{"compound": "BiCoO3", "space_group": "Pnma", "method": "r2SCAN+U", "dE_g/dP [meV/GPa]": 2.2, "computed band gap volume deformation potential [eV]": -0.37, "computed dE_g^dir/d ln V [eV]": -0.10, "d(log moment)/d(log volume)": 0.25, "bulk modulus B [GPa]": 165}
{"compound": "V3MnRh4", "space_group": "Pmc2_1", "method": "DFT (r2SCAN)", "average volume per atom [Å3/atom]": 13.6}
{"compound": "PbMn5Cl12", "space_group": "C2/m", "method": "r2SCAN+U+rVV10", "computed Eg [eV]": 3.97}
{"compound": "ZrTa2Nb3", "space_group": "P4/mmm", "method": "DFT (r2SCAN)", "Zr 4d orbital occupancy per atom": 3.1, "barycentre of the filled part of the Zr 4d band referenced to the Fermi energy [eV]": -1.39, "Ta 5d orbital occupancy per atom": 4.0, "barycentre of the filled part of the Ta 5d band referenced to the Fermi energy [eV]": -1.67, "Nb 4d orbital occupancy per atom": 4.3, "barycentre of the filled part of the Nb 4d band referenced to the Fermi energy [eV]": -1.62}
{"compound": "Tl3AtBr2", "space_group": "Immm", "method": "hybrid DFT (HSE06)", "computed Eg [eV]": 2.25}
{"compound": "Ti4NbIr3", "space_group": "Pmmm", "method": "DFT (r2SCAN)", "E_form [eV atom⁻¹]": -0.78}
{"compound": "Ge2SiAs3", "space_group": "C2/m", "method": "r2SCAN+rVV10", "Ge 4s orbital occupancy per atom": 1.3, "mean energy of the filled germanium 4s states measured from the valence band edge [eV]": -9.33, "Ge 4p orbital occupancy per atom": 2.5, "Si 3p orbital occupancy per atom": 2.6, "As 4s orbital occupancy per atom": 1.7, "mean energy of the filled arsenic 4s states measured from the valence band edge [eV]": -10.72}
{"compound": "FrAu3Se2", "space_group": "P-3m1", "method": "r2SCAN+rVV10", "average electron effective mass [m0]": 0.32}
{"compound": "LaFeN3", "space_group": "P-1", "method": "DFT (r2SCAN)", "average volume per atom [Å3/atom]": 13.2}
{"compound": "YCuSn2", "space_group": "P4/nmm", "method": "DFT (r2SCAN)", "stiffness matrix element C11 [GPa]": 133, "stiffness matrix element C12 [GPa]": 53.8, "stiffness matrix element C13 [GPa]": 45.5, "stiffness matrix element C33 [GPa]": 91.5, "stiffness matrix element C44 [GPa]": 34.3, "stiffness matrix element C66 [GPa]": 52.4}
{"compound": "RaTa2O6", "space_group": "Pbam", "method": "DFT (r2SCAN)", "average volume per atom [Å3/atom]": 14.2}
{"compound": "URuSn", "space_group": "P-62m", "method": "DFT (r2SCAN)", "incompressibility [GPa]": 134}
{"compound": "MgMnSbO6", "space_group": "P-31c", "system": "121Sb Mössbauer spectroscopy", "method": "DFT (r2SCAN)", "Sb IS vs. InSb [mm/s]": 7.81, "Sb Mössbauer quadrupole coupling constant e²qQ [mm/s]": -2.72, "EFG Vzz (Sb) [×10²¹ V/m²]": 6.19, "EFG asymmetry (Sb)": 0.00}
{"compound": "SrRh6Ge4", "space_group": "P-6m2", "method": "DFT (r2SCAN)", "real part of the relative permittivity at 633 nm": 1.2, "imaginary part of the dielectric function at 633 nm": 23}
{"compound": "Li2ScBr5", "space_group": "Cm", "method": "r2SCAN+rVV10", "distance to the convex hull [meV atom⁻¹]": 115, "cohesion energy [eV atom⁻¹]": 3.59, "mass per unit volume [g/cm^3]": 2.89}
{"compound": "MgAs2O4", "space_group": "P42/mbc", "method": "DFT (r2SCAN)", "dE_g/dP [meV/GPa]": 9.8, "computed band gap volume deformation potential [eV]": -0.61, "computed dE_g^dir/d ln V [eV]": -0.61, "bulk modulus B [GPa]": 62.5}